BaRu2AsP [I4mm], neutral P self-interstitial, 25-atom supercell, referenced to the pure elements by hybrid DFT (HSE06) (remark: doubtful: it includes the strain energy of another functional's geometry) => formation enthalpy 0.43 eV
CaAuAl [Pnma], neutral Ca vacancy, 24-atom cell by DFT (PBEsol) => DOS within ~0.4 eV of E_F 0.456 states/eV per atom
Ta3MoGa2C2 [P3m1] by DFT (PBEsol) => frequency of the lowest Γ-point optical mode (negative values denote imaginary frequencies) 67.66 1/cm
CdSn3Te4 [P4/mmm] by DFT (PBEsol) (remark: without LO-TO splitting) => highest phonon wavenumber at q = 0 (without LO–TO splitting) 113 1/cm
In5NP3As [R3m] by PET-OMat-S (machine-learned potential) (remark: without LO-TO splitting) => highest phonon wavenumber at q = 0 (without LO–TO splitting) 482 1/cm
KRbAg2O4 [Amm2] by DFT (PBEsol) => static ε_r 6.8
BaAgBiSe3 [P21/m] by DFT (PBEsol) => V/N 28.0 Å3/atom
hexagonal La2O2S, As incorporated on the S sublattice, 25% As doping, +3% biaxial strain in the (0001) plane by MS2 => calculated maximum bandgap in the neighbourhood of the Fermi energy 1.752 eV, calculated gap between the highest occupied and lowest unoccupied levels 0.107 eV
ZrPd2Cu [Pmmn], (100) surface, 9.1 Å film by DFT (PBEsol) => surface energy 1.79 J m⁻²
Hg2SiTe4 [I-4], Cd substituting for Hg (site 2 of 2), 1 in 10 by r2SCAN+rVV10 => calculated maximum bandgap in the neighbourhood of the Fermi energy 0.896 eV, calculated gap between the highest occupied and lowest unoccupied levels 0.896 eV
HfTi2C2N [P3m1], neutral C monovacancy (next to 6 Ti), calculated in a cell of 54 atoms by hybrid DFT (HSE06) => DOS within ~0.4 eV of E_F 0.184 states/eV per atom
Ga7AlN8 [P3m1], C incorporated on the N sublattice (site 6 of 8), C doping level: 12.5% by r2SCAN+rVV10 (remark: doubtful: the k-mesh, or the interpolation on it, may be too coarse) => net spin magnetisation per cell 0.254 μ_B, largest on-site spin moment 0.168 μ_B
Au3Ag5In4 [P3m1], neutral In monovacancy (site 3 of 4), 48-atom supercell, referenced to the pure elements by SevenNet-l3i5 (machine-learned potential) => formation enthalpy 0.07 eV
KNa2Au3As2 [R-3m], Pb incorporated on the Na sublattice, 1 in every 8 substituted by DFT (r2SCAN) => unit cell dimension a 5.834 Å, average distance from the dopant site to its 14 nearest neighbors 3.423 Å, volume change per atom 0.263 %
Mg3V2O8 [R-3m], Sn incorporated on the vanadium sublattice, 1 in every 4 substituted by DFT (PBEsol) => calculated maximum bandgap in the neighbourhood of the Fermi energy 3.066 eV, calculated gap between the highest occupied and lowest unoccupied levels 0.000 eV; vs experiment: undoped Mg3V2O8 (Cmce): optical gap = 3.85 eV (fundamental absorption boundary, optical absorption)
TaTi2Mo5 [P42/mmc] by optB88-vdW => DOS within ~0.4 eV of E_F 1.004 states/eV per atom